Simulation summary

C6H10BF4N3O2 (P2_1) by r²SCAN+rVV10 → b-axis hole mass mh,b 2.8 m_e, hole effective mass at 9° from the normal to the ab plane 6.4 m_e, hole effective mass at 9° from the a axis 15 m_e
PdSbO4 (P2/c) by DFT-r2SCAN → maximum spin moment within an atomic sphere 0.55 Bohr magnetons